{"formula": "tetragonal V4Cr5(110) slab", "sg": "I4/mmm", "case": "12.2 Å thick film", "xc": "HSEsol", "density of states within about 0.2 eV of the Fermi level [states/eV per atom]": 0.650}
{"formula": "Sc3RhAl3Sn2", "case": "(10-10) film, about 12 Å thick (on the ordered crystal's own axes), with Zr for the outermost Sc", "xc": "DFT-PBEsol", "remark": "doubtful", "density of states within about 0.2 eV of the Fermi level [states/eV per atom]": 0.339}
{"formula": "hexagonal Mg2Si(10-10) slab", "sg": "P-62m", "case": "6.1 Å thick film", "xc": "DFT-PBEsol", "remark": "doubtful", "density of states within about 0.2 eV of the Fermi level [states/eV per atom]": 0.614}
{"formula": "Th2Ge", "sg": "I4/mcm", "case": "(101) surface, 4.6 Å film", "xc": "DFT-PBEsol", "density of states within about 0.2 eV of the Fermi level [states/eV per atom]": 1.171}
{"formula": "tetragonal CaIrCoSi2", "sg": "I-4m2", "xc": "DFT-PBEsol", "density of states within about 0.2 eV of the Fermi level [states/eV per atom]": 0.343, "shear modulus (Hill average) [GPa]": 88.25, "Young's modulus (Hill average) [GPa]": 218.4, "elastic constant C11 [GPa]": 257.4, "elastic constant C12 [GPa]": 101.3, "elastic constant C13 [GPa]": 79.54}
{"formula": "monoclinic AgNiO2", "sg": "C2/m", "xc": "r2SCAN+rVV10", "remark": "doubtful: a missing or small moment may come from starting with too little spin, or none", "density of states within about 0.2 eV of the Fermi level [states/eV per atom]": 0.222}
{"formula": "Zr2TaFe", "case": "film, in (110) orientation,, ~9 Å thick, outermost Fe replaced by Co", "xc": "DFT-HSE06", "density of states within about 0.2 eV of the Fermi level [states/eV per atom]": 0.548}
{"formula": "tetragonal Y4NbN5(110) slab", "sg": "I4", "case": "5.3 Å thick film", "xc": "DFT (LDA)", "density of states within about 0.2 eV of the Fermi level [states/eV per atom]": 0.627}
{"formula": "tetragonal LaAg2Zn2(100) slab", "sg": "I4/mmm", "case": "8.5 Å thick film", "xc": "HSE12s", "remark": "doubtful", "density of states within about 0.2 eV of the Fermi level [states/eV per atom]": 0.510}
{"formula": "orthorhombic CaPtGa2(010) slab", "sg": "Cmcm", "case": "5.0 Å thick film", "xc": "DFT-r2SCAN", "remark": "doubtful", "density of states within about 0.2 eV of the Fermi level [states/eV per atom]": 0.739}
{"formula": "Ti2Rh3Cu", "sg": "P-3m1", "case": "(10-10) surface, 11.1 Å film", "xc": "DFT-HSE06", "density of states within about 0.2 eV of the Fermi level [states/eV per atom]": 0.418}
{"formula": "DyAu2Al2", "sg": "P4/nmm", "xc": "DFT-r2SCAN", "density of states within about 0.2 eV of the Fermi level [states/eV per atom]": 1.346, "spin polarisation near the Fermi level [%]": -71.38, "largest spin moment on one atom [μB]": 4.511}
{"formula": "monoclinic Ti4CoAl3(010) slab", "sg": "Cm", "case": "7.5 Å thick film", "xc": "DFT (LDA)", "density of states within about 0.2 eV of the Fermi level [states/eV per atom]": 1.116}
{"formula": "tetragonal Sr4Mg3(101) slab", "sg": "I4/mmm", "case": "8.1 Å thick film", "xc": "DFT-PBEsol", "density of states within about 0.2 eV of the Fermi level [states/eV per atom]": 1.031}
{"formula": "Co2ZnAl3", "sg": "P4/mmm", "case": "(101) surface, 5.5 Å film", "xc": "DFT-r2SCAN", "density of states within about 0.2 eV of the Fermi level [states/eV per atom]": 0.329, "spin polarisation near the Fermi level [%]": 17.42, "largest spin moment on one atom [μB]": 1.398}
{"formula": "tetragonal Cu2Ge(100) slab", "sg": "P4/nmm", "case": "9.2 Å thick film", "xc": "DFT-HSE06", "density of states within about 0.2 eV of the Fermi level [states/eV per atom]": 0.394}
{"formula": "fcc Pt(311) slab", "case": "4.7 Å thick film", "xc": "BEEF-vdW", "density of states within about 0.2 eV of the Fermi level [states/eV per atom]": 1.595}
{"formula": "tetragonal Cr4Ga(101) slab", "sg": "I4/m", "case": "7.9 Å thick film", "xc": "DFT-HSE06", "density of states within about 0.2 eV of the Fermi level [states/eV per atom]": 0.395}
{"formula": "cubic YGa3", "sg": "Pm-3m", "xc": "WC", "density of states within about 0.2 eV of the Fermi level [states/eV per atom]": 0.407, "mean Fermi velocity [10⁵ m/s]": 7.660}
{"formula": "cubic AuZn", "sg": "P213", "xc": "vdW-DF3-opt1", "remark": "doubtful", "density of states within about 0.2 eV of the Fermi level [states/eV per atom]": 0.250}
{"formula": "Ni2Si", "sg": "P-62m", "case": "(10-10) surface, 16.6 Å film", "xc": "DFT-HSE06", "density of states within about 0.2 eV of the Fermi level [states/eV per atom]": 0.296}
{"formula": "orthorhombic TaV5W6(001) slab", "sg": "Immm", "case": "6.5 Å thick film", "xc": "r2SCAN+SOC", "density of states within about 0.2 eV of the Fermi level [states/eV per atom]": 1.022}
{"formula": "Fe3As", "sg": "P63/mmc", "case": "(0001) surface, 10.5 Å film", "xc": "HSE03", "density of states within about 0.2 eV of the Fermi level [states/eV per atom]": 0.320, "spin polarisation near the Fermi level [%]": -44.09, "largest spin moment on one atom [μB]": 3.248}
{"formula": "rhombohedral Co6Pd(11-20) slab", "sg": "R-3m", "case": "5.0 Å thick film", "xc": "DFT-r2SCAN", "density of states within about 0.2 eV of the Fermi level [states/eV per atom]": 0.832, "spin polarisation near the Fermi level [%]": -64.13, "largest spin moment on one atom [μB]": 2.152}
{"formula": "hexagonal Y2Pt3Cu(10-10) slab", "sg": "P63/mmc", "case": "4.7 Å thick film", "xc": "DFT-HSE06", "density of states within about 0.2 eV of the Fermi level [states/eV per atom]": 0.532}
{"formula": "orthorhombic TiNiAl2(001) slab", "sg": "Cmcm", "case": "6.2 Å thick film", "xc": "DFT-HSE06", "density of states within about 0.2 eV of the Fermi level [states/eV per atom]": 0.693}
{"formula": "lautite (CuAsS)", "case": "(110) facet, 3.6 Å thick film", "xc": "DFT-r2SCAN", "density of states within about 0.2 eV of the Fermi level [states/eV per atom]": 0.458}
{"formula": "Y2ScZn", "sg": "P4mm", "case": "(110) surface, 12.1 Å film", "xc": "DFT-r2SCAN", "density of states within about 0.2 eV of the Fermi level [states/eV per atom]": 1.393}
{"formula": "tetragonal V3Rh2Pt", "sg": "P4/mmm", "xc": "DFT-HSE06", "density of states within about 0.2 eV of the Fermi level [states/eV per atom]": 0.725}
{"formula": "tetragonal SrLa4Se5(110) slab", "sg": "I4/mmm", "case": "12.1 Å thick film", "xc": "DFT-HSE06", "density of states within about 0.2 eV of the Fermi level [states/eV per atom]": 0.426}
{"formula": "rhombohedral Zr2W2C3", "sg": "R-3m", "xc": "DFT-r2SCAN", "density of states within about 0.2 eV of the Fermi level [states/eV per atom]": 0.345}
{"formula": "cubic MnRuNiAl(110) slab", "sg": "F-43m", "case": "8.2 Å thick film", "xc": "DFT-HSE06", "density of states within about 0.2 eV of the Fermi level [states/eV per atom]": 0.350, "spin polarisation near the Fermi level [%]": 1.50, "largest spin moment on one atom [μB]": 4.233}